Simulation summary

crystal, symmetry, system, method, result, measured
monoclinic Cs2Be2PtSe4, No. 12, spin-paired calculation, r2SCAN+rVV10, ρ 5.83 g cm⁻³; E_coh per atom 3.95 eV/atom, -
orthorhombic Ca2Co2RuGe5, No. 72, -, r²SCAN, ρ 6.58 g cm⁻³; energy above the lowest-energy combination of other phases 29 meV per atom; E_coh per atom 4.34 eV/atom; Fermi-level density of states 0.36 per eV per atom, -
monoclinic LuHfSbO6, No. 13, -, r2SCANh, calculated lowest direct bandgap 4.37 eV; calculated energy gap including spin-orbit interaction 4.35 eV; ρ 9.10 g cm⁻³; energy above the lowest-energy combination of other phases 49 meV per atom, -
rhombohedral PbCdTi2O6, No. 148, -, r²SCAN, shear modulus of elasticity 28 GPa; Young modulus 68 GPa, -
orthorhombic CaCuSn, No. 62, spin-paired calculation, PBE, average volume per atom 22.5 Å^3/atom, -
tetragonal MnRuAs, No. 129, -, r²SCAN, net magnetization 0.00 μB/atom, "MnRuAs (Fe2P type, P-62m): saturation moment per atom = 1.3 μB"
rhombohedral AgCu2CrCl6, No. 148, -, PBE, max. atomic moment 2.75 Bohr magnetons; saturation magnetization 0.16 T; E(lowest non-FM order) − E(FM) 2 meV per magnetic atom, -
BaSn4Te5, R-3m, -, r²SCAN, average volume per atom 34.7 Å^3/atom, -